Calculated properties

[rev-vdW-DF2] Ge in place of one Al atom 2.2 Å below the Al/Rh-terminated RhAl(110) surface: signed vertical distance of Ge above the clean slab's top atoms = -2.17 Å, Ge displacement from the ideal lattice site = 0.01 Å, r(Ge–nearest Rh) = 2.46 Å, Bader net atomic charge Q(Ge) = 0.45 e, largest atomic displacement in the host lattice = 0.09 Å
[rev-vdW-DF2] single Ge-for-Sc substitution 4.9 Å under the mixed Al–Sc termination of Al₃Sc(111): signed vertical distance of Ge above the clean slab's top atoms = -4.54 Å, Ge displacement from the ideal lattice site = 0.37 Å, r(Ge–nearest Al) = 2.69 Å, Bader net atomic charge Q(Ge) = -0.92 e, largest atomic displacement in the host lattice = 0.09 Å
[rev-vdW-DF2] Ge in place of one Al atom 4.2 Å below the Al/Ni-terminated NiAl(110) surface: signed vertical distance of Ge above the clean slab's top atoms = -4.17 Å, Ge displacement from the ideal lattice site = 0.01 Å, r(Ge–nearest Ni) = 2.46 Å, r(Ge–nearest Al) = 2.90 Å, Bader net atomic charge Q(Ge) = -0.06 e, largest atomic displacement in the host lattice = 0.04 Å
[rev-vdW-DF2] Si-terminated TaSi₂(101̄2) slab with one Ge atom substituted for Si in its uppermost atomic plane: signed vertical distance of Ge above the clean slab's top atoms = 0.14 Å, Ge displacement from the ideal lattice site = 0.14 Å, r(Ge–nearest Si) = 2.59 Å, r(Ge–nearest Ta) = 2.71 Å, Bader net atomic charge Q(Ge) = -0.38 e, largest atomic displacement in the host lattice = 0.01 Å
[rev-vdW-DF2] single germanium atom substituted into the palladium lattice 3.9 Å beneath the (100) face: signed vertical distance of Ge above the clean slab's top atoms = -3.86 Å, Ge displacement from the ideal lattice site = 0.02 Å, r(Ge–nearest Pd) = 2.72 Å, Bader net atomic charge Q(Ge) = 0.57 e, largest atomic displacement in the host lattice = 0.04 Å